Within r2SCAN and r2SCAN+rVV10, CaAu2F12 in C2, no. 5 is found to have a wavenumber of the highest-lying longitudinal polar phonon of 677 cm⁻¹.
Within r2SCAN, Sr3Mg2Cu2P4 in P-3m1, no. 164 is found to have a Frohlich constant for electrons of 0.797, an E_b (electron polaron) of 27 meV, an effective mass of the electron polaron of 0.74 m_e, a Fröhlich α (holes) of 0.650, a polaronic binding energy of a hole of 22 meV and a h⁺ polaron eff. mass of 0.41 m_e.
Ba2CaB2S6 in C2/m was studied in r2SCAN (remark: without LO-TO splitting), where its top zone-centre optical mode equals 839 cm⁻¹.
K2Ta4O11 in R-3c was studied in r2SCAN, where its vibrational free energy at 50 K equals 66 meV per atom, its vibrational free energy at 100 K equals 64 meV per atom, its vibrational free energy at 200 K equals 55 meV per atom, its vibrational free energy at 298 K equals 38 meV per atom, its vibrational free energy at 600 K equals -51 meV per atom and its vibrational free energy at 1000 K equals -224 meV per atom.
Within r2SCAN, CaLa2PdO6 in P21/c is found to have a Ca a-axis RMS displacement at 298 K of 0.073 angstrom, a r.m.s. amplitude of vibration of calcium parallel to the b axis at 298 K of 0.071 angstrom, an rms vibrational amplitude of calcium in the c direction at 298 K of 0.075 angstrom, a La a-axis RMS displacement at 298 K of 0.079 angstrom, a r.m.s. amplitude of vibration of lanthanum parallel to the b axis at 298 K of 0.074 angstrom and an rms vibrational amplitude of lanthanum in the c direction at 298 K of 0.079 angstrom.
Within r2SCAN, BiZn2ScO6 in R3, no. 146 is found to have a maximum longitudinal piezoelectric coefficient e_33* of 1.16 C/m², an effective d_33 along the optimum direction of 4.9 pC/N, a highest shear-mode piezoelectric charge coefficient of 8.2 pC/N, an abs(d_h) of 6.6 pC/N, a longitudinal piezoelectric g constant maximised over direction of 27.0 mV m/N and a largest squared thickness coupling factor of 2.8 %.
Ra2MgMoO6 in Fm-3m, no. 225 was studied in r2SCAN, where its centroid of the Ra-projected phonon DOS equals 91 cm⁻¹, its centroid of the Mg-projected phonon DOS equals 261 cm⁻¹, its centroid of the Mo-projected phonon DOS equals 273 cm⁻¹ and its centroid of the O-projected phonon DOS equals 398 cm⁻¹.
Ag3VSe3S in R3m, no. 160 was studied in r2SCAN+rVV10 and r2SCAN, where its peak center of the strongest Raman line equals 239 cm⁻¹, its percentage share of the strongest Raman line in the spectrum's area equals 21, its Raman scattering efficiency of the most intense mode equals 1600 ×10⁻⁹ per cm per sr, its Raman scattering efficiency integrated over the whole spectrum equals 7500 ×10⁻⁹ per cm per sr and its orientationally averaged clamped-ion permittivity equals 6.09.
K2Zn2Be2Si3O11 in Imma, no. 74 was studied in r2SCAN, where its d_NN(Be–O) equals 1.59 angstrom, its d_NN(Si–O) equals 1.60 angstrom, its d_NN(Zn–O) equals 1.94 angstrom and its d_NN(K–O) equals 2.63 angstrom.
Within r2SCAN+rVV10 and r2SCAN, AgMg2GaTe4 in I-42m, no. 121 is found to have a vibrational frequency with the highest IR intensity of 250 cm⁻¹, an integrated molar absorption coefficient of the strongest IR band of 640 km/mol, a sum of IR intensities of 1545 km/mol and a wavenumber of the highest-lying longitudinal polar phonon of 287 cm⁻¹.
CrSO4·3H2O in Cc, no. 9 was studied in r2SCAN+U and HSE06, where its highest electromechanical coupling k² in the thickness-shear mode equals 3.9 %, its largest effective transverse piezoelectric coefficient of a clamped film equals 0.24 C/m² and its maximum piezoelectric energy-harvesting figure of merit (FOM) equals 1.1 GPa.
Within r2SCAN+rVV10, CeBiOS2 in P4/nmm, no. 129 (at 300 K) is found to have a median group velocity of heat-carrying phonons along the direction of lowest thermal conductivity of 1.1 km s⁻¹ and a median τ of heat-carrying phonons along the direction of lowest κ of 7.9 ps.